Relaxed structures from a DFT study of N2O adsorbed on Ir(111) precovered with 1.9 hfac per nm²

They can include metastable forms and reference structures, such as a clean host or a free molecule. Learned potentials proposed many of the starting structures, and made any amorphous part.

A slab (C15F18H3Ir150N2O7), relaxed in rev-vdW-DF2 with the first 100 atoms held:
195
Lattice="13.643 0 0 -6.8215 11.8152 0 0 0 30" pbc="T T F"
Ir 1.364 0.788 6
Ir 4.093 0.788 6
Ir 6.821 0.788 6
Ir 9.55 0.788 6
Ir 12.279 0.788 6
Ir 0 3.151 6
Ir 2.729 3.151 6
Ir 5.457 3.151 6
Ir 8.186 3.151 6
Ir 10.914 3.151 6
Ir -1.364 5.514 6
Ir 1.364 5.514 6
Ir 4.093 5.514 6
Ir 6.822 5.514 6
Ir 9.55 5.514 6
Ir -2.729 7.877 6
Ir 0 7.877 6
Ir 2.729 7.877 6
Ir 5.457 7.877 6
Ir 8.186 7.877 6
Ir -4.093 10.24 6
Ir -1.364 10.24 6
Ir 1.364 10.24 6
Ir 4.093 10.24 6
Ir 6.822 10.24 6
Ir 0 0 8.228
Ir 2.729 0 8.228
Ir 5.457 0 8.228
Ir 8.186 0 8.228
Ir 10.914 0 8.228
Ir -1.364 2.363 8.228
Ir 1.364 2.363 8.228
Ir 4.093 2.363 8.228
Ir 6.822 2.363 8.228
Ir 9.55 2.363 8.228
Ir -2.729 4.726 8.228
Ir 0 4.726 8.228
Ir 2.729 4.726 8.228
Ir 5.457 4.726 8.228
Ir 8.186 4.726 8.228
Ir -4.093 7.089 8.228
Ir -1.364 7.089 8.228
Ir 1.364 7.089 8.228
Ir 4.093 7.089 8.228
Ir 6.821 7.089 8.228
Ir -5.457 9.452 8.228
Ir -2.729 9.452 8.228
Ir 0 9.452 8.228
Ir 2.729 9.452 8.228
Ir 5.457 9.452 8.228
Ir 0 1.575 10.456
Ir 2.729 1.575 10.456
Ir 5.457 1.575 10.456
Ir 8.186 1.575 10.456
Ir 10.914 1.575 10.456
Ir -1.364 3.938 10.456
Ir 1.364 3.938 10.456
Ir 4.093 3.938 10.456
Ir 6.822 3.938 10.456
Ir 9.55 3.938 10.456
Ir -2.729 6.301 10.456
Ir 0 6.301 10.456
Ir 2.729 6.301 10.456
Ir 5.457 6.301 10.456
Ir 8.186 6.301 10.456
Ir -4.093 8.665 10.456
Ir -1.364 8.665 10.456
Ir 1.364 8.665 10.456
Ir 4.093 8.665 10.456
Ir 6.821 8.665 10.456
Ir -5.457 11.027 10.456
Ir -2.729 11.027 10.456
Ir 0 11.027 10.456
Ir 2.729 11.027 10.456
Ir 5.457 11.027 10.456
Ir 1.364 0.788 12.684
Ir 4.093 0.788 12.684
Ir 6.821 0.788 12.684
Ir 9.55 0.788 12.684
Ir 12.279 0.788 12.684
Ir 0 3.151 12.684
Ir 2.729 3.151 12.684
Ir 5.457 3.151 12.684
Ir 8.186 3.151 12.684
Ir 10.914 3.151 12.684
Ir -1.364 5.514 12.684
Ir 1.364 5.514 12.684
Ir 4.093 5.514 12.684
Ir 6.822 5.514 12.684
Ir 9.55 5.514 12.684
Ir -2.729 7.877 12.684
Ir 0 7.877 12.684
Ir 2.729 7.877 12.684
Ir 5.457 7.877 12.684
Ir 8.186 7.877 12.684
Ir -4.093 10.24 12.684
Ir -1.364 10.24 12.684
Ir 1.364 10.24 12.684
Ir 4.093 10.24 12.684
Ir 6.822 10.24 12.684
Ir 0.002 0 14.892
Ir 2.724 0.005 14.884
Ir 5.461 0.007 14.903
Ir 8.17 0.009 14.915
Ir 10.914 -0.001 14.889
Ir -1.363 2.362 14.89
Ir 1.37 2.379 14.901
Ir 4.102 2.38 14.936
Ir 6.813 2.363 14.913
Ir 9.535 2.357 14.901
Ir 0.017 4.735 14.914
Ir 2.733 4.734 14.914
Ir 8.167 4.725 14.933
Ir 10.913 4.718 14.883
Ir -1.351 7.082 14.904
Ir 1.368 7.083 14.901
Ir 4.104 7.072 14.933
Ir 6.825 7.081 14.913
Ir 9.543 7.089 14.901
Ir -2.742 9.444 14.906
Ir 5.47 9.441 14.901
Ir 8.187 9.433 14.917
Ir 0.001 9.468 14.906
Ir 2.738 9.454 14.884
Ir 5.457 4.724 14.986
Ir -2.718 6.278 17.045
Ir -1.366 8.664 17.046
Ir 1.379 8.689 17.046
Ir 2.699 1.528 17.063
Ir -0.012 1.569 17.082
Ir 10.926 1.568 17.076
Ir -1.356 3.915 17.07
Ir 4.08 3.888 17.124
Ir 9.605 3.941 17.061
Ir 6.87 3.958 17.121
Ir -0.038 6.299 17.123
Ir 5.418 6.332 17.121
Ir -4.08 8.698 17.13
Ir 4.067 8.716 17.064
Ir -5.482 11.032 17.076
Ir -2.757 11.029 17.05
Ir 0.016 11 17.128
Ir 2.743 11.049 17.07
Ir 5.456 11.041 17.076
Ir 5.44 1.533 17.157
Ir 8.195 1.595 17.185
Ir 1.377 3.923 17.185
Ir 2.699 6.34 17.152
Ir 8.229 6.309 17.155
Ir 6.799 8.662 17.184
C 7.449 2.192 19.112
O 7.258 3.56 19.056
O 3.549 3.777 19.064
C 2.264 4.289 19.112
O 5.577 6.859 19.055
C 6.667 7.709 19.112
C 6.04 1.548 19.236
C 2.407 5.832 19.234
O 0.112 6.588 19.203
C 7.927 6.808 19.234
O -3.899 8.402 19.209
O -0.309 10.993 19.205
C 5.946 0.182 19.709
C 1.267 6.593 19.703
C 9.16 7.406 19.707
H 5.379 2.225 19.795
H 7.671 5.893 19.788
H 3.323 6.075 19.791
F 9.6 2.546 20.113
F 1.538 2.253 20.152
F 5.275 9.355 20.162
C 8.426 1.895 20.272
C 1.521 3.597 20.276
C 6.445 8.691 20.283
F 8.696 0.572 20.383
F 0.231 3.993 20.369
F 7.438 9.609 20.373
F 10.007 5.446 20.732
F 3.932 0.586 20.908
C -3.782 6.777 20.937
C 1.433 7.508 20.943
F 2.606 8.174 20.87
F 0.439 8.403 21.025
F -2.047 10.39 21.032
C -1.74 11.692 20.959
F -2.575 7.312 21.147
F 7.899 2.3 21.451
F 2.117 3.898 21.461
F 6.411 8.021 21.46
N 5.23 3.539 21.997
N 4.888 4.621 21.979
O 4.524 5.753 21.961
F 9.106 6.951 22.042
F 5.754 0.229 22.073
F 1.436 6.758 22.065

A slab (C15F18H3Ir150N2O7), relaxed in rev-vdW-DF2 with the first 100 atoms held:
195
Lattice="13.643 0 0 -6.8215 11.8152 0 0 0 32.5" pbc="T T F"
Ir 1.364 0.788 6
Ir 4.093 0.788 6
Ir 6.821 0.788 6
Ir 9.55 0.788 6
Ir 12.279 0.788 6
Ir 0 3.151 6
Ir 2.729 3.151 6
Ir 5.457 3.151 6
Ir 8.186 3.151 6
Ir 10.914 3.151 6
Ir -1.364 5.514 6
Ir 1.364 5.514 6
Ir 4.093 5.514 6
Ir 6.822 5.514 6
Ir 9.55 5.514 6
Ir -2.729 7.877 6
Ir 0 7.877 6
Ir 2.729 7.877 6
Ir 5.457 7.877 6
Ir 8.186 7.877 6
Ir -4.093 10.24 6
Ir -1.364 10.24 6
Ir 1.364 10.24 6
Ir 4.093 10.24 6
Ir 6.822 10.24 6
Ir 0 0 8.228
Ir 2.729 0 8.228
Ir 5.457 0 8.228
Ir 8.186 0 8.228
Ir 10.914 0 8.228
Ir -1.364 2.363 8.228
Ir 1.364 2.363 8.228
Ir 4.093 2.363 8.228
Ir 6.822 2.363 8.228
Ir 9.55 2.363 8.228
Ir -2.729 4.726 8.228
Ir 0 4.726 8.228
Ir 2.729 4.726 8.228
Ir 5.457 4.726 8.228
Ir 8.186 4.726 8.228
Ir -4.093 7.089 8.228
Ir -1.364 7.089 8.228
Ir 1.364 7.089 8.228
Ir 4.093 7.089 8.228
Ir 6.821 7.089 8.228
Ir -5.457 9.452 8.228
Ir -2.729 9.452 8.228
Ir 0 9.452 8.228
Ir 2.729 9.452 8.228
Ir 5.457 9.452 8.228
Ir 0 1.575 10.456
Ir 2.729 1.575 10.456
Ir 5.457 1.575 10.456
Ir 8.186 1.575 10.456
Ir 10.914 1.575 10.456
Ir -1.364 3.938 10.456
Ir 1.364 3.938 10.456
Ir 4.093 3.938 10.456
Ir 6.822 3.938 10.456
Ir 9.55 3.938 10.456
Ir -2.729 6.301 10.456
Ir 0 6.301 10.456
Ir 2.729 6.301 10.456
Ir 5.457 6.301 10.456
Ir 8.186 6.301 10.456
Ir -4.093 8.665 10.456
Ir -1.364 8.665 10.456
Ir 1.364 8.665 10.456
Ir 4.093 8.665 10.456
Ir 6.821 8.665 10.456
Ir -5.457 11.027 10.456
Ir -2.729 11.027 10.456
Ir 0 11.027 10.456
Ir 2.729 11.027 10.456
Ir 5.457 11.027 10.456
Ir 1.364 0.788 12.684
Ir 4.093 0.788 12.684
Ir 6.821 0.788 12.684
Ir 9.55 0.788 12.684
Ir 12.279 0.788 12.684
Ir 0 3.151 12.684
Ir 2.729 3.151 12.684
Ir 5.457 3.151 12.684
Ir 8.186 3.151 12.684
Ir 10.914 3.151 12.684
Ir -1.364 5.514 12.684
Ir 1.364 5.514 12.684
Ir 4.093 5.514 12.684
Ir 6.822 5.514 12.684
Ir 9.55 5.514 12.684
Ir -2.729 7.877 12.684
Ir 0 7.877 12.684
Ir 2.729 7.877 12.684
Ir 5.457 7.877 12.684
Ir 8.186 7.877 12.684
Ir -4.093 10.24 12.684
Ir -1.364 10.24 12.684
Ir 1.364 10.24 12.684
Ir 4.093 10.24 12.684
Ir 6.822 10.24 12.684
Ir 2.746 0.009 14.916
Ir 5.46 0.007 14.913
Ir 6.832 2.346 14.932
Ir 1.378 2.355 14.906
Ir 4.098 2.357 14.901
Ir 9.553 2.356 14.913
Ir 12.272 2.362 14.901
Ir -0.014 4.717 14.906
Ir 2.729 4.741 14.907
Ir 5.466 4.729 14.884
Ir 8.199 4.715 14.901
Ir 10.915 4.706 14.918
Ir -4.091 7.089 14.893
Ir -1.369 7.093 14.884
Ir 1.367 7.096 14.901
Ir 4.077 7.099 14.917
Ir 6.821 7.089 14.891
Ir 5.441 9.446 14.902
Ir -5.457 9.452 14.892
Ir -2.724 9.468 14.901
Ir 0.008 9.469 14.933
Ir 2.721 9.452 14.912
Ir 4.075 11.814 14.933
Ir 6.821 11.808 14.884
Ir 1.364 11.814 14.982
Ir 0.01 1.552 17.046
Ir 1.363 3.937 17.046
Ir 4.108 3.962 17.046
Ir -0.027 6.302 17.048
Ir 2.694 1.573 17.125
Ir 8.147 1.606 17.115
Ir -1.352 3.971 17.129
Ir 6.795 3.99 17.063
Ir -2.754 6.304 17.077
Ir 2.744 6.274 17.13
Ir 5.471 6.324 17.072
Ir 8.184 6.315 17.077
Ir -1.395 8.616 17.061
Ir -4.105 8.658 17.083
Ir 6.832 8.657 17.078
Ir -5.447 11.004 17.073
Ir -0.012 10.976 17.115
Ir 2.777 11.047 17.114
Ir 5.512 11.03 17.062
Ir 5.429 1.611 17.152
Ir 10.957 1.583 17.155
Ir 9.527 3.936 17.189
Ir 1.346 8.621 17.15
Ir 4.102 8.685 17.197
Ir -2.716 11.01 17.194
O 8.299 2.122 19.049
O 3.139 10.658 19.05
C 9.385 2.977 19.115
C 3.336 9.291 19.116
O -0.524 10.861 19.051
C -1.808 11.369 19.118
C 5.15 1.099 19.234
O 2.855 1.86 19.207
C 10.652 2.081 19.234
O -1.176 3.68 19.209
O 2.411 6.269 19.209
C 1.928 8.639 19.232
C 4.004 1.847 19.716
C 11.876 2.692 19.715
C 1.848 7.274 19.715
H 10.399 1.166 19.791
H 6.068 1.342 19.791
H 1.259 9.315 19.786
F 8.005 4.647 20.145
F -2.554 9.336 20.148
F 5.469 9.656 20.152
C 9.146 3.939 20.297
C 4.288 9.019 20.3
C -2.518 10.677 20.302
F 10.163 4.819 20.454
F 4.545 7.697 20.455
F -3.791 11.114 20.458
F -0.278 7.457 20.735
F 12.763 0.758 20.751
F 5.245 3.558 20.782
C -1.081 2.082 20.962
C 4.181 2.74 20.969
C 0.973 6.984 20.959
F 0.099 2.657 21.214
F 3.1 3.492 21.199
F 0.894 5.675 21.218
F 9.033 3.239 21.453
F 3.734 9.461 21.456
F -1.854 10.935 21.455
F 11.769 2.219 22.045
F 1.474 7.616 22.04
F 4.423 1.976 22.054
N -4.202 9.287 23.521
N -4.95 9.329 24.375
O 7.91 9.372 25.269

A slab (C15F18H3Ir150N2O7), relaxed in rev-vdW-DF2 with the first 100 atoms held:
195
Lattice="13.643 0 0 -6.8215 11.8152 0 0 0 32.5" pbc="T T F"
Ir 1.364 0.788 6
Ir 4.093 0.788 6
Ir 6.821 0.788 6
Ir 9.55 0.788 6
Ir 12.279 0.788 6
Ir 0 3.151 6
Ir 2.729 3.151 6
Ir 5.457 3.151 6
Ir 8.186 3.151 6
Ir 10.914 3.151 6
Ir -1.364 5.514 6
Ir 1.364 5.514 6
Ir 4.093 5.514 6
Ir 6.822 5.514 6
Ir 9.55 5.514 6
Ir -2.729 7.877 6
Ir 0 7.877 6
Ir 2.729 7.877 6
Ir 5.457 7.877 6
Ir 8.186 7.877 6
Ir -4.093 10.24 6
Ir -1.364 10.24 6
Ir 1.364 10.24 6
Ir 4.093 10.24 6
Ir 6.822 10.24 6
Ir 0 0 8.228
Ir 2.729 0 8.228
Ir 5.457 0 8.228
Ir 8.186 0 8.228
Ir 10.914 0 8.228
Ir -1.364 2.363 8.228
Ir 1.364 2.363 8.228
Ir 4.093 2.363 8.228
Ir 6.822 2.363 8.228
Ir 9.55 2.363 8.228
Ir -2.729 4.726 8.228
Ir 0 4.726 8.228
Ir 2.729 4.726 8.228
Ir 5.457 4.726 8.228
Ir 8.186 4.726 8.228
Ir -4.093 7.089 8.228
Ir -1.364 7.089 8.228
Ir 1.364 7.089 8.228
Ir 4.093 7.089 8.228
Ir 6.821 7.089 8.228
Ir -5.457 9.452 8.228
Ir -2.729 9.452 8.228
Ir 0 9.452 8.228
Ir 2.729 9.452 8.228
Ir 5.457 9.452 8.228
Ir 0 1.575 10.456
Ir 2.729 1.575 10.456
Ir 5.457 1.575 10.456
Ir 8.186 1.575 10.456
Ir 10.914 1.575 10.456
Ir -1.364 3.938 10.456
Ir 1.364 3.938 10.456
Ir 4.093 3.938 10.456
Ir 6.822 3.938 10.456
Ir 9.55 3.938 10.456
Ir -2.729 6.301 10.456
Ir 0 6.301 10.456
Ir 2.729 6.301 10.456
Ir 5.457 6.301 10.456
Ir 8.186 6.301 10.456
Ir -4.093 8.665 10.456
Ir -1.364 8.665 10.456
Ir 1.364 8.665 10.456
Ir 4.093 8.665 10.456
Ir 6.821 8.665 10.456
Ir -5.457 11.027 10.456
Ir -2.729 11.027 10.456
Ir 0 11.027 10.456
Ir 2.729 11.027 10.456
Ir 5.457 11.027 10.456
Ir 1.364 0.788 12.684
Ir 4.093 0.788 12.684
Ir 6.821 0.788 12.684
Ir 9.55 0.788 12.684
Ir 12.279 0.788 12.684
Ir 0 3.151 12.684
Ir 2.729 3.151 12.684
Ir 5.457 3.151 12.684
Ir 8.186 3.151 12.684
Ir 10.914 3.151 12.684
Ir -1.364 5.514 12.684
Ir 1.364 5.514 12.684
Ir 4.093 5.514 12.684
Ir 6.822 5.514 12.684
Ir 9.55 5.514 12.684
Ir -2.729 7.877 12.684
Ir 0 7.877 12.684
Ir 2.729 7.877 12.684
Ir 5.457 7.877 12.684
Ir 8.186 7.877 12.684
Ir -4.093 10.24 12.684
Ir -1.364 10.24 12.684
Ir 1.364 10.24 12.684
Ir 4.093 10.24 12.684
Ir 6.822 10.24 12.684
Ir 0.002 0 14.893
Ir 2.724 0.004 14.884
Ir 5.46 0.007 14.901
Ir 8.17 0.01 14.917
Ir 10.914 0 14.891
Ir -1.364 2.363 14.891
Ir 1.369 2.379 14.901
Ir 4.101 2.38 14.933
Ir 6.814 2.363 14.912
Ir 9.534 2.357 14.902
Ir 0.018 4.735 14.916
Ir 2.732 4.733 14.913
Ir 8.168 4.725 14.932
Ir 10.914 4.719 14.884
Ir -1.351 7.082 14.906
Ir 1.369 7.083 14.901
Ir 4.104 7.073 14.932
Ir 6.824 7.082 14.913
Ir 9.543 7.088 14.901
Ir -2.742 9.443 14.906
Ir 5.47 9.441 14.901
Ir 8.187 9.432 14.919
Ir 0 9.468 14.907
Ir 2.737 9.455 14.884
Ir 5.457 4.725 14.981
Ir -2.719 6.278 17.046
Ir -1.366 8.663 17.046
Ir 1.379 8.689 17.045
Ir -2.756 11.028 17.048
Ir 2.698 1.527 17.06
Ir -0.012 1.569 17.083
Ir 10.925 1.568 17.078
Ir -1.355 3.915 17.073
Ir 4.081 3.887 17.114
Ir 9.605 3.941 17.062
Ir 6.869 3.959 17.114
Ir -0.035 6.299 17.125
Ir 5.418 6.332 17.114
Ir -4.08 8.696 17.13
Ir 4.066 8.717 17.063
Ir -5.483 11.031 17.077
Ir 0.015 11 17.13
Ir 5.456 11.041 17.077
Ir 2.742 11.05 17.072
Ir 5.439 1.533 17.151
Ir 8.194 1.597 17.197
Ir 1.377 3.921 17.192
Ir 2.7 6.337 17.151
Ir 8.228 6.31 17.156
Ir 6.798 8.662 17.191
O 7.23 3.571 19.049
O 5.569 6.846 19.048
C 7.429 2.205 19.115
O 3.568 3.771 19.05
C 2.284 4.281 19.116
C 6.653 7.702 19.116
C 6.021 1.551 19.231
C 2.423 5.826 19.233
O 0.128 6.588 19.207
C 7.924 6.809 19.234
O -3.903 8.406 19.211
O -0.317 10.997 19.209
C 5.944 0.186 19.716
C 1.279 6.578 19.712
C 9.139 7.431 19.726
H 5.352 2.227 19.786
H 7.672 5.894 19.793
H 3.341 6.068 19.789
F 1.536 2.249 20.148
F 9.562 2.575 20.148
F 5.282 9.389 20.134
C 8.382 1.935 20.299
C 1.572 3.591 20.298
C 6.409 8.662 20.3
F 8.641 0.615 20.456
F 0.299 4.026 20.453
F 7.439 9.526 20.476
F 3.826 0.38 20.75
F 10.07 5.532 20.78
F 2.54 8.273 20.782
C -3.841 6.842 20.996
C 1.458 7.478 20.96
C -1.747 11.713 20.964
F 0.389 8.253 21.17
F -1.833 10.404 21.219
F -2.703 7.469 21.303
F 7.828 2.379 21.454
F 2.231 3.849 21.455
F 6.268 7.96 21.45
F 5.587 0.522 22.044
F 8.956 6.93 22.046
F 1.67 6.717 22.053
O -3.42 7.024 25.045
N 9.092 7.341 25.231
N 8.013 7.644 25.408
